Calculated properties

compound & space group & theory & result & observed \\
\hline
GdRuZn2 & Fm-3m & r2SCAN & density 9.39 g/cm³; energy above competing phases 241 meV/atom; cohesive energy 3.41 eV/atom; states at Fermi level 0.77 per eV per atom & - \\
LaSBr & P21/c & PBE & density 4.55 g/cm³; energy above competing phases -23 meV/atom; cohesive energy 5.05 eV/atom & LaSBr (CeSI type, orthorhombic, Pbca): density = 4.72 g/cm³ (X-ray density) \\
V3Cr13 & Pm-3m & PBE & density 7.27 g/cm³; energy above competing phases 2 meV/atom; cohesive energy 4.40 eV/atom; states at Fermi level 0.52 per eV per atom & - \\
MnCr$_{2}$S$_{4}$ & C2/m & r²SCAN+rVV10 & density 3.97 g/cm³; energy above competing phases 21 meV/atom; cohesive energy 4.41 eV/atom & - \\
K4MnN3 & P-1 & r2SCAN & density 2.02 g/cm³; cohesive energy 2.88 eV/atom & - \\
YScFe$_{4}$ & F$\bar{4}$3m & r2SCAN & density 6.33 g/cm³; energy above competing phases 44 meV/atom; cohesive energy 4.51 eV/atom; states at Fermi level 1.04 per eV per atom & - \\
C2N2S & Cmce & r²SCAN+D4 & density 1.42 g/cm³; energy above competing phases 670 meV/atom & - \\
PbSO$_{4}$ & I4$_{1}$/a & r2SCAN & density 6.34 g/cm³; energy above competing phases 32 meV/atom; cohesive energy 4.41 eV/atom & PbSO4 (Pnma): density = 6.3 g/cm³, cohesive energy = 2390.4 kJ/mol (298 K) \\